DFT results

With HSE06 + spin-orbit coupling, we obtain for holes in Ag2SiF6 in C2/m (remark: The holes are so heavy that they may hop rather than move in bands, which the calculation assumes) a Seebeck coefficient at room temperature and a carrier concentration of 1e+18 cm⁻³ of 825 μV K⁻¹, a Seebeck coefficient at room temperature and a carrier concentration of 1e+19 cm⁻³ of 627 μV K⁻¹, a Seebeck coefficient at room temperature and a carrier concentration of 1e+20 cm⁻³ of 429 μV K⁻¹ and a Seebeck coefficient at room temperature and a carrier concentration of 1e+21 cm⁻³ of 239 μV K⁻¹.

Calculations on SrSnSe3 in Pnma with r2SCAN+rVV10 yield a highest lattice vibrational frequency of 231 cm⁻¹, a frequency of the highest longitudinal optical (LO) mode at the Γ point of 231 cm⁻¹, an average phonon frequency ⟨ω⟩ of 125 cm⁻¹, a θ_D (from mean phonon frequency) of 240 K, a width of the largest phonon bandgap of 0 cm⁻¹ and a ZPVE of 23.2 meV/atom.

Calculations on Pb2B2O5 in No. 1 with DFT-r2SCAN (remark: signs depend on the cell's orientation) yield a r41 Pockels coefficient of -0.46 pm/V, a r31 Pockels coefficient of -0.44 pm/V, a r33 Pockels coefficient of 0.42 pm/V, a r13 Pockels coefficient of -0.33 pm/V, a r43 Pockels coefficient of 0.30 pm/V and a r12 Pockels coefficient of 0.19 pm/V.

Calculations on AlHf2 in No. 140 with PBEsol + spin-orbit coupling yield a plasma energy ħω_p of 3.5 eV, a square root of the mean-square Fermi velocity of 0.32 ×10⁶ m/s, a logarithmic average phonon frequency ω_log of 11 meV, an Allen–Dynes root-mean-square phonon frequency ω_2 of 16 meV, a λ⟨(ħω)²⟩ of 140 meV² and a λ-weighted median phonon energy of 10 meV.

Calculations on BeCd4Se5 in No. 82 with r2SCAN+rVV10 (remark: without LO-TO splitting) yield a maximum zone-center phonon frequency (no LO-TO splitting) of 446 cm⁻¹.

Calculations on PdBr2 in C2/c with r2SCAN+rVV10 yield a Pd–Br nearest-neighbor distance of 2.45 Å.

Calculations on SnTl2As2S6 in No. 147 (300 K) with r2SCAN+rVV10 yield a lattice thermal conductivity along the a axis of 0.83 W/(m·K), a κ_ph ∥ b of 0.83 W/(m·K) and a κ_L,c of 0.36 W/(m·K).

Calculations on K2PdO2 in Immm with DFT-r2SCAN yield an average energy of the polar longitudinal-optic modes of 40 meV.

Calculations on AlScSe3 in No. 40 with r2SCAN+rVV10 yield a formation energy of -1.47 eV/atom.

Calculations on CuEuSeF in No. 129 with DFT-r2SCAN yield a specific heat capacity at constant volume c_V (T = 298 K) of 0.302 J/g·K.

Calculations on Sr3VB3O9 in No. 148 (600 K) with r2SCAN+U yield a median heat-carrier MFP of 8.9 nm, a median velocity of the phonons responsible for heat conduction of 3.3 km/s and a thermal-conductivity-weighted median phonon lifetime of 2.4 ps.

Calculations on GeAs4Se8 in No. 216 with HSE06 + spin-orbit coupling yield an electrical conductivity per relaxation time σ/τ of the undoped material at 600 K of 0.0033 ×10¹⁸ per Ω m s and an electrical conductivity per relaxation time σ/τ of the undoped material at 900 K of 0.095 ×10¹⁸ per Ω m s.

Calculations on Pd2Bi2O7 in No. 227 with DFT-r2SCAN yield an atomic volume of 12.7 Å3/atom.

With r2SCAN+rVV10, we obtain for SnS2 in R-3m a temperature derivative of thermal pressure in the a direction at room temperature of 1.6 MPa/K, a b-axis thermal pressure coefficient at room temperature of 1.6 MPa/K and a thermal pressure slope ∂P_th/∂T along c at room temperature of 0.64 MPa/K.

Calculations on double perovskite MoLa2LiO6 with r2SCAN+U yield an energy above the hull (EAH) of 0.0 meV/atom and a crystallographic density D_x of 6.27 g/cm³.

With r2SCAN+rVV10, we obtain for SnMnAg2Se4 in No. 31 a mean onsite force constant of the silver atoms of 51 N/m, a mean onsite force constant of the manganese atoms of 96 N/m, a mean onsite force constant of the tin atoms of 183 N/m and a mean onsite force constant of the selenium atoms of 116 N/m.